beta-Ga2O3, Na hopping between interstitial positions, path: the lowest for long-range travel along one line, charge +1 by HSE06 (remark: not checked against measurements) => migration energy 0.38 eV, ΔVm (> 0 if the migration barrier rises under compression) 1.2 Å³, biaxial strain sensitivity of the activation energy for migration, (001) plane, tension positive -9 meV/%, strain coefficient of the migration energy under uniaxial tension along [100] -32 meV/%
p(2×2) asymmetric-dimer structure of clean Si0.5Ge0.5(100), (tert-butyl)phosphine adsorbed, 1.22 nm² cell by transition-state theory on optB88-vdW//r2SCAN+rVV10 (remark: not checked against measurements; one random arrangement of the alloy) => Arrhenius parameter Ea of molecular desorption at 250 °C 1.49 eV, log10(k_des/s⁻¹) for molecular desorption at 150 °C -0.5, log10(k_des/s⁻¹) for molecular desorption at 250 °C 3.0, log10(k_des/s⁻¹) for molecular desorption at 350 °C 5.2, log10(k_des/s⁻¹) for molecular desorption at 450 °C 6.9